Calculated properties

At the r2SCAN meta-GGA level, Sc3Hf4Zr2 in P-1 shows a mean Bader basin volume (Sc) of 14.2 Å³, a mean Bader basin volume (Hf) of 28.9 Å³ and a mean Bader basin volume (Zr) of 24.5 Å³.

At the r2SCAN meta-GGA level, Ba12IrAu6 in R-3 shows a mean Bader basin volume (Ba) of 37.5 Å³, a mean Bader basin volume (Ir) of 45.5 Å³ and a mean Bader basin volume (Au) of 53.6 Å³.